DFT results

Compound & Symmetry & Case & Theory & Remark & Result \\
\hline
GaNi$_4$Pt$_4$ & I4/mmm, tetragonal & (100) surface plane, 7.8 Å film & GAM & doubtful: it includes the strain energy of another functional's geometry & surface energy σ 2.07 J/m^2 \\
TiMg$_2$O$_4$ & Pbam, orthorhombic & neutral vacant Ti site, 28-atom cell, from the pure elements & PET-OMat-S (machine-learned potential) & - & E$_f$ 14.44 eV \\
NiTiHf$_2$ & P4/mmm, tetragonal & - & PET-OMat-S (machine-learned potential) & without LO-TO splitting & highest Γ-point phonon frequency 226 cm^-1 \\
Ga$_2$STe$_2$ & Cm, monoclinic & - & r2SCANh & - & calculated VBM–CBM gap 2.40 eV \\
SnCdAsSb & Cc, monoclinic & (010) surface plane, 4.5 Å film & r2SCAN+D3(BJ)-ATM & - & surface energy σ 0.51 J/m^2 \\
Mg2ZnN2 & I4/mmm & (100) surface, 4.7 Å film & HISS & - & calculated VBM–CBM gap 0.00 eV \\
MnNaRb$_2$O$_4$ & P2$_1$/m, monoclinic & N on the O site (site 1 of 3), 1 in 16 & HSE06 hybrid DFT & - & calculated maximum gap around the Fermi energy 2.298 eV; calculated ε(lowest unoccupied) − ε(highest occupied) 2.298 eV; net spin magnetisation per cell 7 Bohr magnetons; largest on-site spin moment 1.635 Bohr magnetons \\
ordered Hf$_{0.5}$Zr$_{0.5}$N & Pmmn, orthorhombic & neutral vacant N site, 32-atom cell, from the pure elements & r2SCAN meta-GGA & - & E$_f$ 3.70 eV \\
BiInSc$_4$N$_2$ & P-6m2, hexagonal & neutral vacant Bi site, 32-atom cell, from the pure elements & DFT (PBEsol) & - & E$_f$ 1.10 eV \\
Zn$_6$S$_5$Te & R3, rhombohedral & Cl on the S site (site 3 of 3), 1 in 20 & HSE06 hybrid DFT & - & calculated maximum gap around the Fermi energy 2.681 eV; calculated ε(lowest unoccupied) − ε(highest occupied) 0.000 eV \\
Pt5ZnAl2 & Cmmm & neutral Zn vacancy, 32-atom cell & r2SCAN+rVV10 & - & average DOS within approximately ±0.4 eV of the Fermi level 0.320 states/eV per atom \\
Sn$_4$RhLa$_2$ & Amm2, orthorhombic & (010) surface plane, 4.6 Å film & optB88-vdW & - & electron work function 3.35 eV \\